Simulation summary

compound; case; theory; remark; result
N on O's site near the interface of amorphous Al2O3 on amorphous InGaZn4O7; 0.3 Å into the amorphous Al2O3 from interface 1, at a site bonded to 1 Al + 1 Ga + 2 Zn; HSE06; "one site in one model; not converged with the cell's size; this method missed its lab check"; "transition level above valence band of amorphous InGaZn4O7 (+1/-1) 1.25 eV; transition level below conduction band of amorphous InGaZn4O7 (+1/-1) 1.22 eV; transition level above valence band of amorphous Al2O3 (+1/-1) 1.12 eV; transition level below conduction band of amorphous Al2O3 (+1/-1) 4.32 eV"
N_O near the a-HfO₂/a-InGaZn₄O₇ interface; z = 4.0 Å into a-InGaZn₄O₇ (z = 0 at interface 2), bonding neighbors: 1 Ga, 2 Zn; HSE06; "one site in one model; a metastable level; the glass itself may hold the carrier; includes a wider rearrangement of the stack; not converged with the cell's size; an unsure charge correction; this method missed its lab check"; "transition level above valence band of amorphous InGaZn4O7 (+5/+4) 2.30 eV; transition level below conduction band of amorphous InGaZn4O7 (+5/+4) 0.17 eV; transition level above valence band of amorphous HfO2 (+5/+4) 2.33 eV; transition level below conduction band of amorphous HfO2 (+5/+4) 3.22 eV"